Calculated properties

With HSE06 hybrid DFT, we obtain for Ni5Ta [Cmmm] a formation energy from the elements of -0.1 eV atom⁻¹.
Calculations on YSc2GaN4 [Cmmm] (-0.8% biaxial strain in the (001) plane) with r2SCAN meta-GGA yield an E_strained − E_unstrained of 2.069 meV atom⁻¹ and an average in-plane stress (tensile positive) of -3.308 GPa.
Calculations on AuAg2LiNa2C6 [C2] with DFT-LDA yield an atomic volume of 18 Å3/atom.
Calculations on Sr4BaZn [P4/mmm] with MACE-MPA-0 (machine-learned potential) yield a largest normal-mode wavenumber at the simulation cell's Brillouin-zone center of 107.4 cm⁻¹.
With r2SCAN meta-GGA, we obtain for V5Cu [P2/m] an atomic volume of 13 Å3/atom.
Calculations on KZn2AlO4 [I-42m] with MACE-MPA-0 (machine-learned potential) yield a bulk modulus B of 93 GPa.
Calculations on NiCuO2 [C2/m] (-0.5% (001) biaxial strain) with r2SCAN meta-GGA (remark: doubtful) yield an atomic volume of 9 Å3/atom.
With DFT (PBEsol), we obtain for SnHfO4 [Cmmm] (+0.5% (001) biaxial strain) a theoretical direct band gap of 2.249 eV.